Computed values

Crystal; Case; Functional; Remark; log10 k_fwd (s⁻¹) at 200 °C; log10 k_fwd (s⁻¹) at 300 °C; log10 k_fwd (s⁻¹) at 400 °C; Base-10 logarithm of the per-site reverse rate constant in s⁻¹ at 300 °C and unit coverages
reaction Ru(cymene)* → Ru(cyclo[C(CH(CH3)2)CHCHC(CH2)CHCH])* + H* on Ru(0001); cymene: p-cymene; harmonic transition-state theory on rev-vdW-DF2; this method missed its lab check on barriers; 5.1; 6.4; 7.4; 1.2
the reaction Mo(CH3)Cl2* → Mo(CH3)Cl* + Cl* on Mo(110); -; harmonic transition-state theory on rev-vdW-DF2; this method missed its lab check on barriers; 11.7; 11.9; 12.1; 4.8